DFT results

HSE06 hybrid DFT run on ordered Hf0.5Zr0.5O2 (P-1, No. 2), point defect Mg_i, an ordered alloy (remark: the carriers may be the host's own; a lower state may be missing; a further charge may be stable; this method missed its lab check) finished: highest stable charge = 2 e, lowest stable charge = 0.00 e
HSE06 hybrid DFT run on cubic AlSb, point defect C_i (remark: a lower state may be missing; this method missed its lab check) finished: highest stable charge = 1 e, lowest stable charge = -2 e